MFM capacitor at V = 0 (film: Pca21 Hf₀.₅Zr₀.₅O₂ (001), both electrodes: NbN (111) with Nb termination), d = 8 cation planes, ordered cation sublattice, B1-phase NbN strained to be commensurate with the film, one domain, abrupt junctions, P referred to the cubic fluorite parent phase by PBEsol with a finer k-mesh on r2SCAN+rVV10 geometries (remark: the same calculation in HSE06 missed its lab check; an electrode reconstructed; a band edge may be pinned at the Fermi level) → electron Schottky barrier height with polarization pointing away from the interface 0.79 eV, conduction-band offset from the electrode Fermi level (P toward the interface) 0.30 eV, hole barrier height for polarization directed away from the interface 3.23 eV, Φp (P pointing toward the interface) 3.72 eV
AlN(0001) fully covered by NH₂ and NH₃ in a 3:1 ratio, one per top Al site, bis(acetylacetonato)dioxomolybdenum adsorbed, 1.00 nm² periodic slab model by transition-state theory on r2SCAN+rVV10 (remark: not checked against measurements; crowded by its periodic images; the polar slab has an unscreened field) → activation energy for molecular desorption from the Arrhenius equation at 250 °C 0.93 eV, log10(A_des / s⁻¹) for molecular desorption at 250 °C 19.1, log10 of the first-order rate constant for molecular desorption in s⁻¹ at 150 °C 8.0, log10 of the first-order rate constant for molecular desorption in s⁻¹ at 250 °C 10.2, log10 of the first-order rate constant for molecular desorption in s⁻¹ at 350 °C 11.6, log10 of the first-order rate constant for molecular desorption in s⁻¹ at 450 °C 12.6
B₂H₆ adsorbed at the fluorinated (10-10) face of wurtzite ZnO, 11.9 F per square nanometre, intact molecule, surface coverage 0.75 nm^-2 by RPBE-D3//r2SCAN+rVV10 (remark: not checked against measurements; the surface is metastable, as it has a lower form; at best metastable, as a reacted form is lower in r2SCAN+rVV10) → Ead (negative values indicate attraction to the surface) -0.31 eV
zincblende GaAs in No. 216, arsenic-on-gallium antisite (AsGa), μ_tot(q = +1) = 1 μB, μ_tot(q = 0) = 0 μB by DD-r2SCAN + one-dimensional multiphonon theory with HSE06 coupling (remark: this level is far from its measurements; other routes probably dominate; such values missed their lab check badly, and real capture can be far faster) → σn (direct multiphonon, 300 K, q = +1) 5e-18 cm²
O-covered TiN(111) (1 ML O in the sites the next N layer would occupy), 1/3 of the O carrying H, reaction O-H* + MoO2Cl2 → O-MoO2Cl* + HCl, 0.93 nm² slab cell, gas phase at 10 Pa by transition-state theory on r2SCAN+rVV10 (remark: this method missed its lab check on sticking probabilities; crowded by its periodic images; the adsorbed molecule is an ion; the path was followed in a higher electronic state) → Arrhenius activation energy of the reaction from the adsorbed state at 250 °C 0.91 eV, log10 of the frequency factor for reaction of the adsorbed molecule in s⁻¹ at 250 °C 12.7, log10 of the rate constant from the adsorbed state in s⁻¹ at 250 °C 4.0
gaseous GeClBr2, name: dibromochlorogermyl radical by ωB97M-V//ωB97X-D3(BJ) → Br 4p character of the excess-electron orbital in the relaxed anion 41 %, Ge 4s character of the excess-electron orbital in the relaxed anion 24 %, Ge 4p character of the excess-electron orbital in the relaxed anion 20 %, Cl 3p character of the excess-electron orbital in the relaxed anion 13 %, RMS radius of the excess-electron orbital in the relaxed anion 2.3 angstrom
transition state 1 of the B(OH)₂-OB(OH)₂ + OH⁻ reaction in water (B–O scission, cluster model of B₂O₃), 3 further explicit waters, etchant at 1 mol/L, associative path; at this point: B-O forms and H transfer by ωB97M-V/SMD//B3LYP-D4 → B(central)–O(leaving) Wiberg index 0.85, intrinsic atomic orbital (IAO) charge on the B center 0.92 e, partial charge on the leaving oxygen from intrinsic atomic orbital analysis -0.74 e, Wiberg index of the developing B···O bond 0.31
gas-phase electron–ZrHF₃ collision process yielding the ZrF₃⁺ fragment ion, a neutral H atom and 2 free electrons by ωB97M-V//ωB97X-D3(BJ) (remark: not checked against measurements) → thermochemical onset at 0 K 11.04 eV